Simulation summary

Q: What does scattering in proportion to the density of states in r2SCAN with spin-orbit coupling give for cubic RhPTe (#198) (temperature: 600, doping: 21)?
A: The thermopower at 600 K for electron doping of 10²¹ cm⁻³ in the DOS scattering model is -132 μV/K and the Seebeck coefficient α with DOS-proportional scattering at a p-type doping level of 10²¹ cm⁻³ and 600 K is 25 μV/K.

Q: What does Boltzmann transport with scattering in proportion to the density of states (r2SCAN's bands fitted to HSE06's, with spin-orbit coupling) give for CaCl2-type platinum dioxide (temperature: 600, bands: hse06, doping: 21)?
A: The thermopower at 600 K for electron doping of 10²¹ cm⁻³ in the DOS scattering model is -200 μV/K and the Seebeck coefficient α with DOS-proportional scattering at a p-type doping level of 10²¹ cm⁻³ and 600 K is 188 μV/K.

Task: estimate the Boltzmann transport with scattering in proportion to the density of states (r2SCAN's bands fitted to HSE06's, with spin-orbit coupling) result for α-tetraarsenic tetrasulfide.
Answer: thermopower at 600 K for electron doping of 10²¹ cm⁻³ in the DOS scattering model -42 μV/K and Seebeck coefficient α with DOS-proportional scattering at a p-type doping level of 10²¹ cm⁻³ and 600 K 35 μV/K

Q: What does Boltzmann transport with scattering in proportion to the density of states (r2SCAN's bands fitted to HSE06's, with spin-orbit coupling) give for triclinic Li₃ScTi₄Co₂Ni₃Ge₅ (#1)?
A: The thermopower at 600 K for electron doping of 10²¹ cm⁻³ in the DOS scattering model is -65 μV/K and the Seebeck coefficient α with DOS-proportional scattering at a p-type doping level of 10²¹ cm⁻³ and 600 K is 139 μV/K.

Q: What does Boltzmann transport with scattering in proportion to the density of states (r2SCAN's bands fitted to HSE06's, with spin-orbit coupling) give for rhombohedral CsScSe₂ (#166) (temperature: 600, bands: hse06, doping: 21)?
A: The thermopower at 600 K for electron doping of 10²¹ cm⁻³ in the DOS scattering model is -41 μV/K and the Seebeck coefficient α with DOS-proportional scattering at a p-type doping level of 10²¹ cm⁻³ and 600 K is 8 μV/K.

Task: estimate the Boltzmann transport with scattering in proportion to the density of states (r2SCAN's bands fitted to HSE06's, with spin-orbit coupling) result for hexagonal Mg₂Ni₃O₈ (#186) (temperature: 600, bands: hse06, doping: 21).
Answer: thermopower at 600 K for electron doping of 10²¹ cm⁻³ in the DOS scattering model -67 μV/K and Seebeck coefficient α with DOS-proportional scattering at a p-type doping level of 10²¹ cm⁻³ and 600 K 147 μV/K

Task: estimate the Boltzmann transport with scattering in proportion to the density of states (r2SCAN's bands fitted to HSE06's, with spin-orbit coupling) result for SrO2 (Pna21).
Answer: thermopower at 600 K for electron doping of 10²¹ cm⁻³ in the DOS scattering model -207 μV/K and Seebeck coefficient α with DOS-proportional scattering at a p-type doping level of 10²¹ cm⁻³ and 600 K 196 μV/K

Q: What does Boltzmann transport with scattering in proportion to the density of states (r2SCAN's bands fitted to HSE06's, with spin-orbit coupling) give for cubic Cs₂AuCl (#225) (temperature: 600, bands: hse06, doping: 21)?
A: The thermopower at 600 K for electron doping of 10²¹ cm⁻³ in the DOS scattering model is -43 μV/K and the Seebeck coefficient α with DOS-proportional scattering at a p-type doping level of 10²¹ cm⁻³ and 600 K is 312 μV/K.